compound, symmetry, case, theory, remark, volume [Å³ per atom]
orthorhombic Na6O2ClBr, Cmmm, -, MACE-MPA-0 (machine-learned potential), doubtful, 20.0
orthorhombic SnSrS2, Pmc21, -, GGA-PBEsol, -, 25.7
Ag4PbBi, F-43m, -, TM, -, 20.9
orthorhombic Pb3BeS3Se, Pmmm, -, r²SCAN, -, 24.2
rhombohedral ordered Cd0.25Hg0.75Se, R3m, -, PET-MAD-S 1.6+D3(BJ) (machine-learned potential), -, 29.0
MnCo2B4, Immm, -, r²SCAN, -, 7.6
HfZrAg, P4/mmm, -, GGA-PBEsol, -, 20.2
tetragonal ordered Hf0.25Zr0.75O2, I-42m, biaxially strained by +1.5% in the (100) plane, r²SCAN, -, 11.5
tetragonal HgPb3Te4, P4/mmm, -, LDA, -, 31.2
trigonal BiIn5Ag2Ni2, P3m1, P = 1.5 GPa, PET-OMat-S (machine-learned potential), -, 21.3
orthorhombic Ga4InP2As3, Imm2, biaxially strained by -1.5% in the (001) plane, r²SCAN, -, 22.4
orthorhombic InLuS3, Cmc21, -, rev-vdW-DF2, -, 24.9
BaNiSi, P213, -, PET-OMat-S (machine-learned potential), -, 23.0
monoclinic GaYSc6N8, C2, -, r²SCAN, -, 11.7
tetragonal NiTa3W2, P4/mmm, -, LDA, -, 15.4
PbGeTe6, P4/mmm, -, r²SCAN, -, 31.8
orthorhombic MgCu2Cl4, Aem2, P = 1 GPa, r²SCAN, -, 21.4
monoclinic ordered Cd0.6Zn0.4Te, Cm, biaxially strained by +0.8% in the (100) plane, PET-OMAD-S (machine-learned potential), -, 31.9
WPS5, C2/c, -, MACE-MPA-0 (machine-learned potential), -, 21.5
orthorhombic PbSi5, Fmm2, -, GGA-PBEsol, -, 24.0
monoclinic ZnLiKO2, C2/m, -, r²SCAN, -, 12.7
AgCu8, P-31m, -, GFN1-xTB (tight binding), -, 14.5
orthorhombic In5Ag, Cmmm, -, r²SCAN, -, 24.3
TiVMn2S8, P-1, P-1 order with 33% unlike pairs, r²SCAN+rVV10, -, 18.4